First-principles data

PBE+U predicts that B3 zinc oxide has an energy relative to wurtzite of 8.15 meV per atom.
AM05 predicts that zinc-blende CdSe [F-43m] has an energy relative to wurtzite of -1.28 meV per atom.
revPBE gives ZnSe [Fm-3m] (remark: doubtful: it includes the strain energy of another functional's geometry) an energy relative to wurtzite of 316.9 meV per atom.
DFT (r2SCAN) predicts that cadmium sulfide [P63/mmc, hexagonal] (remark: doubtful: it includes the strain energy of another functional's geometry) has an energy relative to wurtzite of 135.7 meV per atom.